Computed values

[TASK] threefold-coordinated Ge atom bonded to two Ge and one O, close to the HfO2/Ge(001) interface, 0.3 Å deep in Ge, interface 2, bottom Ge(001)/HfO2 interface (remark: one site in one model; the same calculation in HSE06 failed its lab check on Si and SiC): effective correlation energy U (charge 0) = 0.44 eV